free-standing α-Al<sub>2</sub>O<sub>3</sub> in the corundum structure (R-3c, (11-20) slab, thickness = 6 cation layers), 1 adsorbed H<sub>2</sub>O per face per 36 Å² surface unit cell, indices based on a 4.8 × 4.8 × 13.0 Å unit cell by r2SCAN+rVV10 (remark: not checked against measurements; sensitive to the arrangement of H; the k-mesh can miss a band edge) → two-surface average ionization energy (IE) 6.50 eV, χ (mean of both faces) 1.69 eV, calculated band-gap energy (counting any surface states) 4.82 eV
B4 zinc oxide, vacant Zn site adjacent to Cu on the Zn site (VZn–CuZn), charge -1, spin 1, about Cs symmetry, nucleus: Cu with 4 O at 1.82 to 1.93 Å, part of the defect and with the most spin by DD-PBE0 on HSE06 geometries (remark: transition-metal guests' couplings missed their lab check; the orbital term is left out, and may be large) → ⁶³Cu anisotropic HFCC T with A∥ = A<sub>iso</sub> + 2T -31.3 MHz
reaction AlH(CF<sub>3</sub>)(g) + e⁻ → Al(CF<sub>3</sub>)⁺(g) + H(g) + 2e⁻ by CCSD(T)//ωB97X-D3(BJ) (remark: not checked against measurements) → thermodynamic threshold (T = 0 K) 10.63 eV
low-density non-crystalline InGaZnO<sub>4</sub> (mass density 5.53 g/cm³), Ga atom (bonded to 4 O; 3.97 Å from the defect) at interstitial H (charge -1; as H on metal; nearest metals Zn at 1.7 Å, Zn at 1.7 Å, Ga at 3.3 Å, Zn at 3.5 Å and In at 3.7 Å) by LAK on r2SCAN geometries (remark: such values missed their lab check; a learned potential made the glass; usually not the lowest form at this charge) → ⁷¹Ga QCC (C_Q) -15.1 MHz
alpha-quartz silica, interstitial H adjacent to P on the Si site (H<sub>i</sub>–P<sub>Si</sub>), charge 0, C1 symmetry, local vibrational mode: the 3rd highest of 6, a bend or wag of H across its bond to P by HSE06 at r2SCAN's lattice (remark: may lie within the host's longitudinal optical band) → wave number within the harmonic approximation 1273 1/cm
clean Ru(0001), reaction Hf(NMe2)4 → C8H23HfN4* + H* (by C-H scission; Hf(NMe2)4 = tetrakis(dimethylamido)hafnium), surface cell area 1.01 nm² by r2SCAN+rVV10 (remark: not checked against measurements) → ΔE<sub>rxn</sub> (separated reactants → adsorbed products) -4.51 eV
4H-silicon carbide, interstitial F (F<sub>i</sub>), most stable geometry for each charge state by DD-r2SCAN (remark: not checked against measurements) → lowest principal value of the elastic dipole tensor for q = -1, E<sub>F</sub> = E<sub>VBM</sub> (positive = expansive) 11.4 eV, second-largest principal value of the elastic dipole tensor P<sub>ij</sub> at q = -1 with the Fermi level at the valence band edge (positive sign for expansion) 11.4 eV, largest elastic dipole eigenvalue at charge -1, Fermi energy at the valence-band maximum (positive if the lattice expands) 16.3 eV
SiH<sub>2</sub>F<sub>2</sub>_ads → SiHF<sub>2</sub>_ads + H_ads step on the Ru/Si-terminated surface of CsCl-type RuSi(110) by RPBE//rev-vdW-DF2 (remark: it probably has a faster way to split) → forward activation barrier from the adsorbed reactant 0.41 eV, E<sub>a</sub>,app (from the gas-phase reactant) -0.53 eV
NH<sub>2</sub>/NH-terminated amorphous Si<sub>3</sub>N<sub>4</sub> (4.3 NH<sub>2</sub>/nm², 4.3 NH/nm²), reaction [C4H11O3Si]* + Mo(CO)6 → [C4H11O3Si]Mo(CO)5* + CO at a full inhibitor layer of butyltrihydroxysilane (bound by Si(nBu)(OH)3 + NH2* → SiC4H11O3* + NH3; 3.4 per nm²), surface cell area 1.16 nm² by rev-vdW-DF2//r2SCAN+rVV10 (remark: not checked against measurements; its edge-sharing tetrahedra may be unusually reactive; one patch of a glass that a learned potential made; the separated products may be too high; the slab has a lower form) → ΔE<sub>r</sub> for non-interacting reactants going to non-interacting products 1.40 eV
wurtzite ZnO with 16.7% Sr on the cation sublattice, cell and ions relaxed to zero stress, one Zn<sub>40</sub>Sr<sub>8</sub>O<sub>48</sub> SQS cell, single ferroelectric domain by r2SCAN meta-GGA (remark: not checked against measurements) → piezoelectric modulus e<sub>33</sub> 1.30 C/m², piezoelectric modulus e<sub>31</sub> -0.64 C/m², piezoelectric modulus e<sub>15</sub> -0.48 C/m², thin-film piezoelectric stress constant e31,f (clamped) -1.40 C/m²
polar orthorhombic HfO<sub>2</sub> (space group 29) with cation-site Sc at 12.5% and compensating O vacancies on 3.12% of the O sublattice, (111) film, -2% biaxial strain, one Hf<sub>28</sub>Sc<sub>4</sub>O<sub>62</sub> SQS by r2SCAN+rVV10 → mean Z* of Sc 3.94 e, mean Z* of Hf 5.15 e, mean Z* of O -2.58 e
silicon adatom on a (101)-oriented, Si-terminated surface of ThSi<sub>2</sub>-structure LaSi<sub>2</sub>, lowest-energy displacement pattern found for the top atoms in the termination's own unit cell by PBEsol + transition-state theory with r2SCAN vibrations (remark: the same calculation in r2SCAN missed its lab check on pure metals' adatoms; a lower path may exist) → log10 of the single-defect diffusivity in the [010] direction in cm² s⁻¹ at 300 °C -5.1, log10(δD_s / cm³ s⁻¹) at 100 °C along [010], stoichiometric crystal -19.4, log10(δD_s / cm³ s⁻¹) at 300 °C along [010], stoichiometric crystal -16.1, log10(δD_s / cm³ s⁻¹) at 400 °C along [010], stoichiometric crystal -15.3
MoSi<sub>2</sub> (molybdenum disilicide) (I4/mmm, no. 139), vacancy-mediated Ag diffusion, Mo-substitutional, in a pair with V_Mo, rich limits at Δμ<sub>i</sub> = 0 or zero vacancy formation energy, whichever is reached first, without other compounds by r2SCAN meta-GGA (remark: this method missed its lab check; may not be converged with the cell's size; an upper bound; diffusion in real samples may be far faster) → activation energy for diffusion including vacancy formation in the molybdenum-rich limit 10.09 eV, activation energy for diffusion including vacancy formation in the silicon-rich limit 8.68 eV
OH⁻-mediated Si–Ge bond scission in the SiGe model cluster SiH<sub>2</sub>F-GeH<sub>3</sub> in water, 3 extra explicit H2O, [etchant] = 1 M, associative pathway by r2SCAN-D4/SMD//B3LYP-D4 (remark: this method missed its lab check; no saddle was found, so a constrained structure stands in for it; in ωB97M-V/SMD it lies below a neighboring minimum, so is no barrier from that side) → free energy of TS1 (Si–O formation with H transfer) relative to the isolated reactants at 25 °C 30.0 kJ/mol
orthorhombic Pca2₁ ZrO<sub>2</sub>, ε<sub>biax</sub> = -1%, (011) film, monodomain, axes: 1 long, 3 along P (P = 0 in fluorite) by r2SCAN+rVV10 (remark: not checked against measurements) → piezoelectric modulus e<sub>33</sub> -1.70 C/m², piezoelectric modulus e<sub>31</sub> -1.31 C/m², piezoelectric modulus e<sub>32</sub> -1.79 C/m², piezoelectric modulus e<sub>15</sub> -0.16 C/m², piezoelectric modulus e<sub>24</sub> 0.78 C/m²
freestanding (101)-oriented tetragonal Hf<sub>0.5</sub>Zr<sub>0.5</sub>O<sub>2</sub> (P42/nmc) thin film with a thickness of 5 cation layers, 5 H<sub>2</sub>O adsorbed on each side of the slab per 45 Å² cell, Hf and Zr on alternating planes, indexed to a 3.6 × 3.6 × 5.2 Å bulk cell by r2SCAN+rVV10 (remark: not checked against measurements; some molecules are loosely bound and turn easily; sensitive to the arrangement of H) → avg. cation Bader charge, cation layer no. 1 from higher-vacuum-level surface 2.67 e, avg. cation Bader charge, cation layer no. 2 from higher-vacuum-level surface 2.68 e, avg. cation Bader charge, cation layer no. 3 from higher-vacuum-level surface 2.68 e, avg. cation Bader charge, cation layer no. 4 from higher-vacuum-level surface 2.68 e, avg. cation Bader charge, cation layer no. 5 from higher-vacuum-level surface 2.68 e
reaction Me-amd* → CH3NC(CH2)NCH3* + H* on IrSi(011), Me-amd: N,N'-dimethylacetamidinate by non-spin-polarized r2SCAN+rVV10//rev-vdW-DF2 (remark: the same calculation in rev-vdW-DF2 missed its lab check; these minima needn't be the lowest) → forward reaction barrier relative to the local minimum directly before the TS 0.548 eV, reverse barrier from the local minimum just after the transition state 0.529 eV
Si (silicon) (Fd-3m, no. 227), decohesion at a (111) layer of nitrogen atoms substituting for silicon, Γ_N = 1.95 nm⁻² (1 per 4 primitive 2D cells), cell charge q = 0, cut between atomic planes spaced by 2.36 Å, post-cleavage state with N on the geometry-optimized surface by r2SCAN meta-GGA → net Bader charge of nitrogen -2.21 e, nearest N–Si separation 1.718 Å, vertical position of N with respect to the outermost host atom (positive outward) -0.74 Å, μ(N) 0.01 μ_B
clean W(110), reaction [S]* + Hf(NMe2)4 → NMe2* + [S]Hf(NMe2)3* (Hf(NMe2)4 = tetrakis(dimethylamido)hafnium) at a full inhibitor layer of butanethiol (bound by BuSH → C4H9* + S* + ½ H2; 2.7 per nm²), 1.48 nm² supercell, gas pressure 10 Pa by transition-state theory on optB88-vdW//r2SCAN+rVV10 (remark: not checked against measurements; from a constrained structure, not a true saddle; the product can fall back, so it assumes a further step that takes 1 s; the separated products may be too high; with estimated vibrations) → log10 of the net rate per site in s⁻¹ at 150 °C, ignoring competing reactions -15.1, log10 of the net rate per site in s⁻¹ at 250 °C, ignoring competing reactions -16.0, log10 of the net rate per site in s⁻¹ at 350 °C, ignoring competing reactions -16.6
non-crystalline In–Ga–Zn oxide with [In]:[Ga]:[Zn] = 5:1:6, Zn atom (bonded to 4 O; to 5 O without the defect; 3.97 Å from the defect) at an O vacancy holding one H (charge +1; as H on metal; the missing O was bonded to 1 In, 1 Ga and 2 Zn; nearest metals Zn at 1.9 Å, In at 2.0 Å, Ga at 2.9 Å, Zn at 3.5 Å and Zn at 3.6 Å) by r2SCAN meta-GGA (remark: such values missed their lab check; a learned potential made the glass; includes a lasting rearrangement of the glass) → ⁶⁷Zn quadrupolar coupling constant C_Q 26.0 MHz, quadrupolar asymmetry 0.80
surface decomposition of CH<sub>3</sub>CHCH<sub>2</sub>* to CH<sub>2</sub>CHCH<sub>2</sub>* + H* on the Si termination of NiSi<sub>2</sub>(111) by harmonic transition-state theory on optB88-vdW//rev-vdW-DF2 (remark: the same calculation in rev-vdW-DF2 missed its lab check on barriers) → log10(k<sub>f</sub>/s⁻¹) at 200 °C 5.3, log10(k<sub>f</sub>/s⁻¹) at 300 °C 6.7, log10(k<sub>f</sub>/s⁻¹) at 400 °C 7.8, common logarithm of the rate constant of the back reaction in s⁻¹ per site, at 300 °C and unit coverages 7.8, log10 of the fraction of gas-phase collisions with the surface that lead to reaction at 300 °C -2.0
MFM capacitor at V = 0 (film: Pca21 Hf<sub>0.5</sub>Zr<sub>0.5</sub>O<sub>2</sub> (001), both electrodes: Ni (110)), 8 cation planes thick, ordered alloy, fcc Ni strained to fit the film, abrupt single-domain model, polarization counted from cubic fluorite, at the interface that the polarization points away from by r2SCAN+rVV10 (remark: not checked against measurements) → areal density of Hf(film)–Ni(electrode) contacts 5.7 per nm², shortest contact distance between film Hf and electrode Ni atoms 2.78 Å, average Hf–Ni contact length (Hf in the film, Ni in the electrode) 3.07 Å
complexation reaction [Ag(H<sub>2</sub>O)<sub>5</sub>]⁺ + C<sub>2</sub>O<sub>4</sub>²⁻ → [Ag(C<sub>2</sub>O<sub>4</sub>)(H<sub>2</sub>O)<sub>2</sub>]⁻ + 3 H<sub>2</sub>O in water, ligand, in any protonation state: oxalate by DLPNO-CCSD(T)/CBS//B3LYP-D4 plus ωB97M-V/SMD solvation with no outer waters (remark: the same calculation in ωB97M-V/SMD missed its lab check; the method's mean absolute error on like measurements is 9.5 log units; a structure keeps a stray imaginary mode) → log₁₀ K<sub>bind</sub> (25 °C) 9.3
non-crystalline In–Ga–Zn oxide with [In]:[Ga]:[Zn] = 3:2:1, In atom (with a share of the trapped electrons; neighbours O at 2.11, 2.14, 2.28 and 2.57 Å; nearest metal In at 2.87 Å; 2.08 Å from the defect) at an O vacancy (charge 0; the missing O was bonded to 2 In and 2 Ga; nearest metals In at 2.1 Å, In at 2.1 Å, Ga at 2.1 Å, Ga at 2.4 Å and In at 3.5 Å) by HSE06 ΔSCF on r2SCAN geometries (remark: not checked against measurements; a learned potential made the glass) → core-electron binding energy shift ΔCEBE of In 3d from the In mean in the defect-free film -0.53 eV
AuAl2 (Fm-3m), interstitial Au, in an open site, not as a dumbbell, lowest such form found by r2SCAN meta-GGA → ΔV<sub>rel</sub>, 96-site supercell 10.8 Å³, Bader net charge of the gold interstitial -1.52 e
one Li atom on free-standing monolayer 1H-WSe2 with O in place of one Se of the upper face, where it lands from below by r2SCAN+rVV10 → Li Bader charge 0.90 e, minimum Li–Se separation 2.47 Å
self-trapped-hole peroxide state (q = +2) in a-In-Ga-Zn-O with In:Ga:Zn = 2:1:3 by HISS (remark: a learned potential made the glass; not checked against measurements, and a related check on crystals missed) → std. dev. of the (+2/0) CTL over VBM sites 0.18 eV, VBM-referenced (+2/0) transition level standard deviation over sites at the upper edge of the valence band 0.17 eV
HfO<sub>2</sub> (hafnium oxide) (Pca2<sub>1</sub>, no. 29), B on the O site (BO), Wyckoff 4a site, coordinated by 3 Hf and 1 O, mean neighbour distance 2.21 Å by r2SCAN meta-GGA → Q<sub>Bader</sub>(B), q = -3 -1.83 e
Hf(NH<sub>3</sub>)* → Hf* + NH<sub>3</sub>* on the Hf/N-terminated HfN(100) surface by optB88-vdW//rev-vdW-DF2 (remark: this method puts whole depositions too far uphill; the program warned about an electronic state) → energy change of the surface reaction, each species adsorbed on its own 0.00 eV
HfSiO4 (I41/amd), vacancy of Hf next to a vacancy of O, charge -3, spin 1/2, about Cs symmetry, nucleus: O with 1 Si at 1.60 Å and 1 Hf at 1.97 Å, 4.0 Å from the atom with the most spin by HSE06 hybrid DFT → ¹⁷O isotropic hyperfine coupling constant -2.45 MHz, anisotropic part b of the ¹⁷O hyperfine interaction (A∥ = a<sub>iso</sub> + 2b) -1.44 MHz, ¹⁷O quadrupole coupling constant -3.65 MHz, η<sub>EFG</sub> 0.07, net unpaired spin inside the atomic Voronoi polyhedron 0.017 electrons, p-orbital spin population in the atom's PAW sphere 0.007 electrons
zinc-blende GeSi, ordered structure model by r2SCAN meta-GGA → isotropic on-site force constant of Si 13.1 eV/Å²
amorphous In-Ga-Zn oxide (In:Ga:Zn = 4:2:3), O atom (bonded to 1 In and 2 Ga; 2.97 Å from the defect) at interstitial H (charge +1; as a hydroxyl; nearest metals Zn at 2.5 Å, Zn at 2.5 Å, In at 2.5 Å, Ga at 2.8 Å and Ga at 2.8 Å) by LAK on r2SCAN geometries (remark: such values missed their lab check; a learned potential made the glass) → ¹⁷O QCC (C_Q) 5.23 MHz